Simulation summary

* tetragonal Ca5Mg4Y (space group P4/mmm), neutral vacancy on the yttrium sublattice (V_Y), 40-atom supercell, elemental reference states: DFT-PBEsol (remark: doubtful) E_f 0.92 eV
* tetragonal Pd2PtYb (space group P4/mmm): DFT-HSE06 theoretical bandgap 0.00 eV
* Sr2PtZn7 (space group P-4m2), neutral Pt-on-Zn antisite (site 1 of 5), 30-atom cell, from the pure elements: DFT-PBEsol E_f -0.97 eV
* rhombohedral AuNi3Sn6(11-20) (space group R-3m), 6.4 Å thin film: DFT-HSE06 density of states N(E) averaged over approximately EF ± 0.2 eV 0.443 states/eV per atom
* In6AlP5Sb2 (space group R3m), neutral In vacancy (site 1 of 6), 42-atom cell: r²SCAN+D3(BJ) max. atomic spin moment ms 0.084 Bohr magnetons
* trigonal S6Se2Sn3Zr (space group P3m1), antimony on the selenium site (Sb_Se) (next to 3 Zr), 1-in-6 replacement: GAM (remark: doubtful: the moment doesn't fit the electron count, so bands are partly filled on this k-mesh) total spin magnetic moment of the cell 0.750 Bohr magnetons, max. atomic spin moment ms 0.125 Bohr magnetons
* tetragonal Ga3PtRu2 (space group P4/mmm), manganese on the ruthenium site (Mn_Ru), 1-in-8 replacement: BEEF-vdW density of states N(E) averaged over approximately EF ± 0.4 eV 0.389 states/eV per atom, degree of spin polarisation around EF -13.95 %, total spin magnetic moment of the cell 3.455 Bohr magnetons, max. atomic spin moment ms 3.092 Bohr magnetons
* orthorhombic AlAuCaSr(010) (space group Amm2), 8.7 Å thin film: GAM (remark: doubtful: it includes the strain energy of another functional's geometry) surface formation energy 0.64 J m-2
* monoclinic ClH2O2Yb (space group P21/m), fluorine on the chlorine site (F_Cl), 1-in-4 replacement: DFT-HSE06 (remark: doubtful: it includes the strain energy of another functional's geometry) substitution energy E_sub -1.79 eV
* La2NiSn4 (space group Amm2), (010) surface, 11.3 Å film: DFT-PBEsol mean NN distance 2.780 angstrom, slab thickness between the outermost nuclei 9.537 angstrom, min. internuclear distance 2.409 angstrom
* trigonal Ba3BiO9Rh2 (space group P-3m1), neutral interstitial carbon (C_i), 30-atom supercell: DFT (LDA) total spin magnetic moment of the cell 2 Bohr magnetons, max. atomic spin moment ms 0.629 Bohr magnetons
* Ta5WMo4 (space group P4/mmm): HISS density of states N(E) averaged over approximately EF ± 0.2 eV 0.636 states/eV per atom
* K2SrCd2O4 (space group C2/m), (010) surface, 3.7 Å film: DFT-r2SCAN conduction band minimum below the vacuum level 1.39 eV
* orthorhombic Ru6Sc5Ti (space group Cmmm), neutral vacancy on the ruthenium sublattice (V_Ru) (next to 6 Ru, 7 Sc and 1 Ti), 36-atom supercell: DFT-r2SCAN mean outward displacement of first-shell atoms from the defect site 0.007 angstrom, displacement d_max of the most displaced host atom 0.137 angstrom
* monoclinic BrCoTe (space group C2/m), two-dimensional (2D) nanosheet, 3-layer-thick film: DFT-r2SCAN conduction band minimum below the vacuum level 4.44 eV
* Al12Co2Ni (space group C2/m): DFT-PBEsol theoretical bandgap 0.00 eV
* monoclinic ordered Mo0.5W0.5ReS2Te2 (space group Cm): vdW-DF-cx density of states N(E) averaged over approximately EF ± 0.4 eV 0.224 states/eV per atom
* monoclinic GePdZr (space group P21/m), neutral palladium on the zirconium site (Pd_Zr) (next to 5 Ge, 6 Pd and 4 Zr), 36-atom supercell: DFT-r2SCAN density of states N(E) averaged over approximately EF ± 0.4 eV 0.361 states/eV per atom
* monoclinic ordered Hf0.5Ti0.5MoN2 (space group C2/m): DFT-PBEsol lowest optical-branch frequency at the BZ center (negative for an imaginary mode) 120.0 1/cm
* tetragonal Ge2Ni5S8Sb (space group P-42m), middle dopant pair: HSEsol (remark: doubtful: it includes the strain energy of another functional's geometry) pair interaction energy (negative = attractive) 0.265 eV
* kotulskite (PdTe), chlorine on the tellurium site (Cl_Te), 1-in-24 replacement: DFT-r2SCAN unit-cell parameter a 4.170 angstrom, lattice constant c 5.746 angstrom, average distance from the dopant site to its 6 nearest neighbors 2.861 angstrom, atomic volume change ΔΩ/Ω0 -0.415 %
* berndtite (S2Sn) (space group P-3m1), neutral sulfur on the tin site (S_Sn), 27-atom supercell: r²SCAN+D3(BJ) mean outward displacement of first-shell atoms from the defect site -0.095 angstrom, displacement d_max of the most displaced host atom 0.099 angstrom
* MgSc2Br6 (space group C2/m), neutral Sc interstitial, 27-atom cell, from the pure elements: r²SCAN-L (remark: doubtful: it includes the strain energy of another functional's geometry) E_f 1.73 eV
* monoclinic CdHg2Te3 (space group Pm): DFT-r2SCAN unit-cell parameter a 8.045 angstrom, b-axis length 4.648 angstrom, lattice constant c 11.38 angstrom